rev-vdW-DF2 predicts that the decomposition of surface-bound CH3CHNHCH3 to surface-bound CH3CNHCH3 and hydrogen adatom on Ru(0001) has a d(C–H) at the transition state for the bond being cleaved of 1.60 Å, a TS imaginary mode frequency with a frozen slab (absolute value) of 789 1/cm, a transition-state net Bader charge of the adsorbate of -0.22 e and a zero-point energy correction to the forward activation energy of -0.13 eV.